First-principles data

CN bound to the Si face of β-SiC(111) | Our DFT code (LDA) | ΔE of the grafting reaction: 0.199 eV per site | surface ionization potential: 10.8 eV | electron affinity χ: 9.49 eV
PaSn2O4Cl [P4/mmm] | DFT (r2SCAN) | ε_static (point-charge screening): 54.2
Tl3SbTeSe2 [P212121, #19] | HSE06+D3 | average volume per atom: 29.8 A^3/atom
GaSb:Cd ([Cd] = 10^20.01 cm⁻³, growth temperature 700 °C, anion share 0.9) | HSE (33% exact exchange) with Kumagai-Oba correction | acceptor energy level: 0.0128 eV
GeO2, doped with 10^18 cm⁻³ Al, grown at 700 °C with anion share 0.8 and 10^0 bar of hydrogen | VASP (PBEsol) (remark: hydrogen from H2 or its compound with the anion, whichever gives it the lower chemical potential) | acceptor energy level: 0.112 eV
BN (cubic, dopant Be, dopant density 10^18/cm³, growth temp. 900 °C, anion share 0) | VASP (PBEsol with hybrid band edges) (remark: an upper limit) | base-10 logarithm of the hole concentration per cm³: 0.0000
UV2Si2C [P4/mmm, #123] | DFT (r2SCAN) | calculated band gap: 0.00 eV
UW2Si2C [P4/mmm, #123] | DFT (r2SCAN) | D_calc: 12.02 g/cm³ | decomposition energy ΔEd (compound minus competing phases): 25 meV atom⁻¹ | E_coh: 6.70 eV atom⁻¹ | total DOS at the Fermi energy: 0.59 per eV per atom